| crystal | space group | case | method | remark | result |
|---|---|---|---|---|---|
| amorphous Ga-Zn-O with Ga:Zn = 2:1 | - | O atom (bonded to 3 Zn; 3.62 Å from the defect) at interstitial H (charge +1; as a hydroxyl; nearest metals Zn at 2.4 Å, Ga at 2.4 Å, Ga at 2.5 Å, Zn at 2.6 Å and Ga at 2.7 Å) | r²SCAN | not checked against measurements; a learned potential made the glass; without the cell's charged background, about 0.2 eV higher per unit of positive charge; with the core hole its sign may differ | initial-state chemical shift of the O 1s binding energy from its mean in the defect-free film -0.79 eV; initial-state chemical shift of the O 1s XPS binding energy from the same atom's defect-free value 0.30 eV |
| the reaction IrF6* → IrF5* + F* on Ir(211) precovered with 7.3 CO per nm² | - | 1.09 nm² cell | r²SCAN+rVV10//rev-vdW-DF2 | the same calculation in rev-vdW-DF2 missed its lab check on clean surfaces' barriers; the layer has a lower arrangement that the search missed; the barrier may be too high, as the path starts above the reactants' lowest state; the layer rearranges into a higher form than its reference, and a lower one may exist | activation energy (Ea) relative to the adsorbed reactant state 0.79 eV |
| MoN | Pnma | substitutional osmium on the molybdenum site (Os_Mo) | optB86b-vdW on r²SCAN geometries | not checked against measurements; the perfect host can distort, which makes this less sure | solution energy of Os relative to bulk Os and bulk Mo 2.61 eV |
| initially bare Si0.5Ge0.5(100)-p(2×2) with buckled dimers after adsorption of 8.2 Cl per nm² | - | removal of one surface atom as GeCl4(g), 1.23 nm² supercell | HSE06//r²SCAN+rVV10 | not checked against measurements; a rebuilt layer, which a real surface needn't reach; an upper bound; one random arrangement of the alloy | energy of removal at the most favourable site found, using surface ligands where any are needed 4.41 eV |
| BPSG with an atomic ratio B:P:Si = 3:2:14 (modeled as Si28B6P4O75) | - | reaction Si-O + HCl → Si-Cl + H-O of one molecule with one Si-O bond, at one 1.6 Å bond picked for a low product, with the attacked Si bonded to 4 O, and the leaving O to 1 B and 1 Si at an angle of 140° to the bond, at the transition state | r²SCAN+rVV10 | the glass is a bond-switching model | partial charge of the attacked silicon from Bader analysis 3.20 e; partial charge (Bader) on the leaving O -1.51 e; QTAIM charge of the molecule's Cl atom -0.70 e; partial charge (Bader) on the transferred H 0.65 e |
| the reaction Cu(hfac)(cod)* → Cu(hfac)* + cod* on Al-terminated θ-CuAl2(001) precovered with 3.8 C2H5 per nm² | - | 1.83 nm² cell, cod: 1,5-cyclooctadiene, hfac: hexafluoroacetylacetonate | r²SCAN+rVV10//rev-vdW-DF2 | the same calculation in rev-vdW-DF2 missed its lab check on clean surfaces' barriers; the layer rearranges into a higher form than its reference, and a lower one may exist; an adsorbed state may be short-lived; it may split as it lands; the surface itself rearranges; further bonds break past the saddle | activation energy (Ea) relative to the adsorbed reactant state 0.85 eV |
| Al2O3 on InGa3Zn2O8 (both amorphous) | - | O atom (bonded to 3 Al at 1.74 to 1.89 Å; 2.5 Å from the defect's centre; 5.1 Å into the amorphous Al2O3 from the interface) at an O vacancy (charge 0; 5.2 Å into the amorphous Al2O3 from the interface) in a stack | PBEsol ΔSCF on HSE06 geometries | atoms' shifts narrowly missed their lab check; one small model of the interface | O 1s binding energy shift relative to the average inside the defect-free amorphous Al2O3 -0.69 eV; oxygen 1s chemical shift excluding final-state screening, referred to the average photoemission line inside the amorphous Al2O3 film without the defect -0.40 eV; final-state term in ΔEB(O 1s), taking the interior mean of the defect-free amorphous Al2O3 as zero -0.29 eV |
| N on Si's site with added H near the interface of nitrided SiO2 on Si(001) | - | in the silicon, 4.2 Å away from interface 1 | HSE06 | one site in one model; shallow levels aren't counted | stable defect charge state q from VBM to CBM of Si 0.00 e |
| a shorted capacitor of tetragonal (P4mm) KNbO3 (001) between NbO2-ended SrNbO3(001) electrodes | - | 17 cation planes thick, ending in KO, cubic perovskite SrNbO3 strained to fit the film, started as one domain, polarity named as it started | RPBE on r²SCAN+rVV10 geometries | the same calculation in HSE06 missed its lab check; the film split into two opposed domains, so its polarization and field are only means; sensitive to the k-mesh; carriers spilled into the film in r2SCAN+rVV10, so barriers and fields reflect a pinned band edge, not the interface; rough, as the potential in the film isn't linear | electron barrier height for polarization directed away from the interface -0.47 eV; electron barrier height for polarization directed toward the interface -0.47 eV; p-type Schottky barrier with polarisation pointing away from the interface 2.08 eV; hole barrier height for polarization directed toward the interface 2.08 eV |
| structurally rearranged amorphous SiO2 carrying free OH groups after adsorbing 5.5 HCl molecules per square nanometer | - | 1.45 nm² supercell | r²SCAN+rVV10 | a rebuilt layer, which a real surface needn't reach; one patch of a glass that a learned potential made | broken back-bond count per simulation cell 8 |
| the reactant complex of the gas-phase protolysis Ti(N(CH3)2)2Cl2 + N2H4 → Ti(N(CH3)2)2(NH2NH)Cl + HCl | - | singlet | ωB97X-D3(BJ) | - | S − S(separated reactants) at 298 K and 1 bar -174.1 J/(mol K); sum of Hirshfeld charges on the atoms of the first reactant -0.17 e |
| amorphous In-Ga-Zn-O (In:Ga:Zn = 1:1:2) | - | Zn atom (bonded to 4 O; 3.42 Å from the defect) at an O vacancy holding one H (charge +1; as H on metal; the missing O was bonded to 1 Ga and 2 Zn; nearest metals Ga at 1.9 Å, Zn at 1.9 Å, Zn at 2.5 Å, Ga at 3.3 Å and Zn at 3.4 Å) | LAK on r²SCAN geometries | such values missed their lab check; a learned potential made the glass; the sign means little, as η is near 1 | electric quadrupole interaction constant C_Q(⁶⁷Zn) -11.4 MHz |